{"formula": "wurtzite GaN", "sg": "P6_3mc", "case": "(B_Ga + v_Ga) complex, charge 0, spin 3/2, about C1 symmetry, nucleus: Ga with 4 N at 1.92 to 1.99 Å, 3.62 Å from the atom with the most spin", "xc": "HSE06 hybrid DFT", "quadrupole coupling eQVzz/h of ⁶⁹Ga [MHz]": 15.5, "field-gradient asymmetry η": 0.70, "net spin on the atom (in its Voronoi cell) [electrons]": -0.006, "net s spin on the atom (in its PAW sphere) [electrons]": -0.006, "net p spin on the atom (in its PAW sphere) [electrons]": -0.011, "net d spin on the atom (in its PAW sphere) [electrons]": 0.008}
{"formula": "β-Ga2O3", "sg": "C2/m", "case": "C_i center, charge +3, spin 1/2, about Cs symmetry, nucleus: Ga with 4 O at 1.79 to 1.96 Å, 2.68 Å from the atom with the most spin", "xc": "r2SCAN on HSE06 geometries", "remark": "this charge is never the stable one", "quadrupole coupling eQVzz/h of ⁶⁹Ga [MHz]": 43.0, "net spin on the atom (in its Voronoi cell) [electrons]": 0.018}